ilmenite magnesium metastannate(0001), 4.7 Å thick / SevenNet-l3i5 (machine-learned potential) / γ_surf: 0.81 J/m²
HfNb2VC4(11-20) (R3m), 6.3 Å thick / r²SCAN (remark: doubtful: it includes the strain energy of another functional's geometry) / γ_surf: 3.22 J/m²
Ta2O5 (Pmmn), (100) surface, 9.7 Å film / revPBE (remark: doubtful: it includes the strain energy of another functional's geometry) / γ_surf: 0.64 J/m²
Sr2HfSnO6(100) (I4/m), 8.5 Å thick / PBEsol / γ_surf: 1.31 J/m²
Al2AsP(010) (Pmc21), 13.6 Å thick / PBE (remark: doubtful: it includes the strain energy of another functional's geometry) / γ_surf: 0.66 J/m²
W2MoSi6(100) (Fmmm), 4.6 Å thick / r²SCAN (remark: doubtful: it includes the strain energy of another functional's geometry) / γ_surf: 2.36 J/m²
Ag3Cd (Pnnm), (100) surface, 7.5 Å film / PBEsol / γ_surf: 0.99 J/m²
SOD-magnesium oxide(001), 3.8 Å thick / PBE / γ_surf: 2.28 J/m²; vs measured: MgO (Fm-3m): surface energy = 1.15 J/m² ((001) face, extrapolated to 0 K)
rhombohedral lanthanum aluminate(11-20), 8.0 Å thick / SevenNet-0 (machine-learned potential) / γ_surf: 1.18 J/m²
LaSO (Cmce), (110) surface, 8.0 Å film / PBEsol+D3(BJ) (remark: doubtful: it includes the strain energy of another functional's geometry) / γ_surf: 1.30 J/m²
TiCd(100) (P4/nmm), 5.7 Å thick / PBE / γ_surf: 1.35 J/m²
rutile-type ZrO2 (P42/mnm), (100) surface, 4.9 Å film / PBE / γ_surf: 0.97 J/m²; vs measured: ZrO2 (amorphous): mean surface energy = 0.7 J/m² (surface enthalpy, derived from calorimetric data)
rammelsbergite (nickel diarsenide), (010) slab, 11.5 Å thick / MACE-MPA-0 (machine-learned potential) / γ_surf: 0.71 J/m²
Nb2SiC(110) (P4/mmm), 4.8 Å thick / PBE / γ_surf: 0.42 J/m²
B1 hafnium carbide(001), 16.3 Å thick / PBEsol (remark: doubtful: it includes the strain energy of another functional's geometry) / γ_surf: 1.97 J/m²; vs measured: HfC (phase not stated): mean surface energy = 2.13 J/m² (1723 K, multiphase equilibrium)
MgCo3O4(100) (C2/m), 9.5 Å thick / PET-OMat-S (machine-learned potential) (remark: not the ground state) / γ_surf: 1.69 J/m²
BaNCSCl(010) (P21/m), 9.2 Å thick / PET-OMAD-S+D3(BJ) (machine-learned potential) / γ_surf: 0.44 J/m²
TiTaAl6(010) (C2/m), 3.8 Å thick / PBE (remark: doubtful: it includes the strain energy of another functional's geometry) / γ_surf: 1.99 J/m²
OsRuB4(110) (Pmm2), 12.2 Å thick / vdW-DF (remark: doubtful: it includes the strain energy of another functional's geometry) / γ_surf: 1.98 J/m²
Fe2Pt3Ni (P2/m), (001) surface, 13.2 Å film / PBE / γ_surf: 1.79 J/m²
D019 Ti3Sn (P63/mmc), (0001) surface, 7.0 Å film / PBEsol / γ_surf: 1.83 J/m²
manganosite (manganese(II) oxide), (110) slab, 7.9 Å thick / PBE (remark: not the ground state) / γ_surf: 1.08 J/m²
GaSnTe2(110) (P4/mmm), 6.1 Å thick / PET-MAD-S 1.6 (machine-learned potential) / γ_surf: 0.16 J/m²
NiCu(11-20) (P-6m2), 3.7 Å thick / EAM (force field) / γ_surf: 2.85 J/m²